Computed values

At the HSE06-D3(BJ)//r2SCAN+rVV10 level, the reaction NH3(g) → NH2* + H* (dissociative adsorption) at two neighbouring top atoms (bare C and bare C) on 4H-SiC(000-1) with H on all other sites (0.98 nm² cell) (remark: not checked against measurements) shows an adsorption energy before reaction (negative if bound) of -1.20 eV and a reaction energy (from the separated reactants to the product) of -3.12 eV.

According to r2SCAN on r2SCAN+rVV10 geometries, the reaction B-N + NH3 → B-NH2 + H-N of one molecule with one B-N bond in amorphous SiBCN (hydrogen content 8 at.%, cell composition Si28B24N54C8H10) (at one 1.51 Å bond picked for a low product, with the attacked B bonded to 3 N, and the leaving N to 1 B and 2 Si at angles of 96° and 105° to the bond) (remark: the same calculation in r2SCAN+rVV10 missed its lab check on reaction energies; the glass is a bond-switching model; this glass's gap and easiest reactions may be those of defects) has a reaction energy (from the free gas and the empty glass, negative if favourable) of -1.96 eV.

According to DFT-HSE06, an O vacancy near the interface of Al2O3 on 4H-SiC(0001) (0.5 Å into the amorphous Al2O3 from interface 2, the C face, (000-1), of 4H-SiC against Al2O3, at a site bonded to 1 Al + 1 C) (remark: one site in one model; the carrier is trapped on other atoms nearby; this method missed its lab check) has an isotropic C-13 hyperfine coupling of the atom with the most spin (charge state -1) of 88.5 MHz.

According to a collision-limit estimate on ωB97M(2)//PBE0-D3(BJ), the gas-phase reaction [GaH2(NH2)]2 → 2 GaH2(NH2) (remark: not checked against measurements) has a log10 of an upper bound on the high-pressure rate constant in s⁻¹ (200 °C) of -1.6, a log10 of an upper bound on the high-pressure rate constant in s⁻¹ (300 °C) of 2.1 and a log10 of an upper bound on the high-pressure rate constant in s⁻¹ (400 °C) of 4.6.

At the rev-vdW-DF2 level, the band of the twist of SiH2 bonded to Ge and Si (mixed with the rock of SiH3 bonded to Si; one mode per cell) at the reacting site after the step Si2H6(g) → Si2H5* + H* (at two bonded surface atoms (bare Ge and bare Ge)) on otherwise H-terminated Si(110) (1.3 nm² cell) (remark: not checked against measurements; the product may have lower forms) shows an infrared intensity (per cell, field normal to the surface) of 0.9 km/mol.

According to PBE0-D3(BJ)/SMD//B3LYP-D4 with no outer waters and a literature proton hydration energy, the aqueous equilibrium [Y(HO2)2(H2O)5]⁺ ⇌ [Y(HO2)2(OH)(H2O)3] + H2O + H⁺ (ligand, in any protonation state: peroxide) (remark: the same calculation in ωB97M-V/SMD missed its lab check; the method's mean absolute error on like measurements is 4.1 log units) has a pKa at 25 °C of 10.6.

According to B2GP-PLYP-D3(BJ)//ωB97X-D3(BJ), the gas-phase ion-pair formation e⁻ + RhCl2(NH2) → RhCl2⁻ + NH2⁺ + e⁻ (remark: not checked against measurements; a ground state's spin is unsure) has a thermochemical threshold energy at 0 K of 10.09 eV.

At the rev-vdW-DF2 level, Rh(C2H4)2(acac)(ads) → Rh(C2H4)2(ads) + acac(ads) on Rh(211) (acac: acetylacetonate) (remark: this method missed its lab check) shows an activation barrier from the adsorbed reactant of 0.44 eV and an energy of the transition state relative to the gas-phase reactant of -2.32 eV.

According to scalar-relativistic MP2, a free pair of neutral manganese and cesium atoms (lowest electronic state found, head-on collision, by centre-of-mass energy) (remark: not checked against measurements) has a distance of closest approach (at 1 eV) of 2.861 Å, a distance of closest approach (at 100 eV) of 1.112 Å, a distance of closest approach (at 300 eV) of 0.869 Å, a distance of closest approach (at 1000 eV) of 0.621 Å and a distance of closest approach (at 3000 eV) of 0.4452 Å.

According to transition-state theory on r2SCAN+rVV10, (benzene)(1,3-cyclohexadiene)ruthenium adsorbed on amorphous SiO2 with a methylated surface, used as a model of SiOCH, having 2.8 Si-CH3 and 1.4 OH per square nanometer (1.45 nm² cell) (remark: not checked against measurements; one patch of a glass that a learned potential made; the slab may have a lower form) has a Arrhenius activation energy of molecular desorption (250 °C) of 0.70 eV, a log10 of the prefactor of molecular desorption in s⁻¹ (250 °C) of 18.1, a log10 of the rate constant of molecular desorption in s⁻¹ (150 °C) of 9.7, a log10 of the rate constant of molecular desorption in s⁻¹ (250 °C) of 11.3, a log10 of the rate constant of molecular desorption in s⁻¹ (350 °C) of 12.4 and a log10 of the rate constant of molecular desorption in s⁻¹ (450 °C) of 13.2.

According to DFT-HSE06, a silicon vacancy (V_Si) in the vicinity of the Si(001)-Si3N4 interface (9.3 Å into the Si from interface 2, at a site bonded to 4 Si, Fermi level at the VBM of Si, against Si) (remark: one site in one model; a nearby site is lower; a lower state of another sort isn't counted; the defect moves or rebonds away from this site; not checked against measurements) has a formation energy (charge -1) of 4.86 eV.

At the rev-vdW-DF2 level, the reaction C2H6* → C2H5* + H* on Si-terminated TiSi(210) (axes b < c < a) shows a C-H distance in the transition state (breaking bond) of 1.74 Å, a magnitude of the transition state's imaginary frequency (rigid slab) of 847 cm-1, a net Bader charge on the adsorbate in the transition state of -0.58 e and a zero-point correction to the forward barrier of -0.18 eV.

According to transition-state theory on rev-vdW-DF2//r2SCAN+rVV10, the etch step H2O2(g) → H2O (near the surface, with no covalent bond to it) + O (on its neighbour Si and the site's own Ge), with the surface's Si-Ge (the named bond) parted (the first reaction of H2O2 near the Ge-Si dimer bond of (*Ge)2(*SiH)GeH) on Si0.5Ge0.5(100)-(2×1) with its dimer atoms each bearing one H (1.22 nm² cell) (remark: r2SCAN+rVV10 missed its lab check on barriers; another bond may react more easily; one random arrangement of the alloy) has a log10 of the rate of crossing the barrier in s⁻¹ (from the gas at 1 Torr, per free site, 25 °C) of -3.2, a log10 of the rate of crossing the barrier in s⁻¹ (from the gas at 1 Torr, per free site, 250 °C) of -0.8, a log10 of the rate of crossing the barrier in s⁻¹ (from the gas at 1 Torr, per free site, 600 °C) of 0.7, a log10 of the rate constant of crossing the barrier in s⁻¹ (from the adsorbed state, 25 °C) of 3.4 and a log10 of the rate constant of crossing the barrier in s⁻¹ (from the adsorbed state, 250 °C) of 7.0.

According to HSE06 (partly with r2SCAN force constants) + T-matrix and Boltzmann transport, interstitial Fe in zinc-blende AlAs [F-43m] (neutral, 2 unpaired electrons, 1e20 defects/cm³) (remark: the same calculation in r2SCAN missed its lab check; leaves out scattering by the defect's spin or reorientation) has a reduction of the lattice thermal conductivity at 300 K of 48 % and an added thermal resistivity at 300 K of 9.3 m K/kW.

At the PBEsol ΔSCF on r2SCAN+rVV10 geometries level, an O atom (in C3H9HfNO; bonded to H and Hf, and to Hf of the surface) of the adsorbed product of the step (O)2Hf(NEtMe)2* + H2O → (O)2Hf(NEtMe)(OH)* + HNEtMe (earlier: Hf(NEtMe)4 binds at O-H and loses NEtMe as HNEtMe, then the grafted group loses NEtMe as HNEtMe to another O-H) on hydroxylated m-HfO2(-111) with terminal and bridging OH coverages of 2.3 and 2.3 nm⁻² (coverage 0.76 per nm²) (remark: not checked against measurements; the product may have lower forms) shows a core-level O 1s binding-energy shift (relative to O bonded to 2 H in gaseous H2O) of -3.27 eV.

According to ωB97M-V/SMD//B3LYP-D4 with no outer waters, the electrochemical reduction of [PtCl2(OH)3(H2O)]⁻(aq) to [PtCl2(OH)(H2O)]⁻(aq) + 2 H2O by 2 e⁻ and 2 H⁺ (remark: this method missed its lab check; the method's mean absolute error on like measurements is 0.49 V) has a standard reduction potential vs SHE of 1.18 V.

At the harmonic transition-state theory on RPBE//rev-vdW-DF2 level, the reaction Ir(MeCp)(chd)* + O* → Ir(chd)* + cyclo[C(CH3)(O)CHCHCHCH]* on Ir(111) (chd: 1,3-cyclohexadiene) (remark: the path may rise further; only an estimate, as no saddle converged) shows a log10 of the forward rate constant in s⁻¹ (200 °C, per site at unit coverages) of 3.2, a log10 of the forward rate constant in s⁻¹ (300 °C, per site at unit coverages) of 4.8, a log10 of the forward rate constant in s⁻¹ (400 °C, per site at unit coverages) of 6.0 and a log10 of the backward rate constant in s⁻¹ (300 °C, per site at unit coverages) of -11.7.

According to HSE06-D3(BJ)//r2SCAN+rVV10 with a ωB97M-V cluster correction, the reaction Sb(CH3)3(g) → Sb(CH3)2* + CH3* (dissociative adsorption) at two bonded surface atoms (bare Ge and bare Ge) on otherwise H-terminated Ge(110) (1.36 nm² cell) (remark: not checked against measurements) has an adsorption energy before reaction (negative if bound) of -1.31 eV and a reaction energy (from the separated reactants to the product) of -2.37 eV.

At the r2SCAN on HSE06 geometries level, As on Al's site in wurtzite AlN [P63mc] (charge -3, spin 1/2, about C1 symmetry, nucleus: N with 4 Al at 1.86 to 1.94 Å, 3.17 Å from the atom with the most spin) (remark: this charge is never the stable one; in a test radical the isotropic part was over 25% off the all-electron value) shows an isotropic ¹⁴N hyperfine coupling a of 21.3 MHz and an axial ¹⁴N hyperfine coupling b (A∥ = a + 2b) of 1.96 MHz.

According to DD-RSH-CAM, molybdenum replacing magnesium in rutile MgF2 (remark: a further charge may be stable) has a lowest stable charge of -2 e.

At the DFT-r2SCAN level, F-43m GaAs containing 8.1×10²⁰ cm⁻³ of Sn_Ga defects (3.7% of Ga sites) (periodic array of neutral dopants, at the undoped r2SCAN lattice, no spin-orbit coupling) (remark: not checked against measurements; the sampled k-points may miss some valleys) shows a Fermi level above the conduction band edge of 0.772 eV.

According to scalar-relativistic LDA, a free pair of neutral neon and potassium atoms (lowest electronic state found, relative to the separate atoms) (remark: not checked against measurements) has an interaction energy (0.4 Å apart) of 905.2 eV, an interaction energy (0.45 Å apart) of 684.3 eV, an interaction energy (0.5 Å apart) of 511.5 eV, an interaction energy (0.6 Å apart) of 284.7 eV, an interaction energy (0.7 Å apart) of 166.1 eV and an interaction energy (0.8 Å apart) of 102.9 eV.

At the rev-vdW-DF2//r2SCAN+rVV10 level, the reaction PH3(g) + CH3* → PH2* + CH4(g) (exchange with a surface group; the molecule's H atom bonds to the surface group's C atom, and the rest of the molecule stays on the surface) at a surface Ga atom on otherwise clean GaAs(001)-c(4×4)α (a neighbouring As bears H, the dimer is the middle one of its block, 1.28 nm² cell) (remark: not checked against measurements) shows an adsorption energy before reaction (negative if bound) of -0.56 eV, a reaction energy (from the separated reactants to the separated products) of 0.06 eV, a reaction energy (from the separated reactants to the adsorbed products, before desorption) of -0.08 eV and a desorption energy of the gaseous product of 0.14 eV.

At the HSE06 on r2SCAN geometries level, an O atom (bonded to 3 In and 1 Ga; 3.78 Å from the defect) at an O vacancy (charge 0; the missing O was bonded to 3 In and 1 Zn; nearest metals Zn at 1.8 Å, In at 1.9 Å, In at 2.1 Å, In at 2.2 Å and In at 3.6 Å) in amorphous InGaZnO_x (In/Ga/Zn molar ratio 2/1/1) (remark: such values missed their lab check; a learned potential made the glass; includes a lasting rearrangement of the glass; the sign means little, as η is near 1) shows a quadrupole coupling C_Q of ¹⁷O of 2.15 MHz.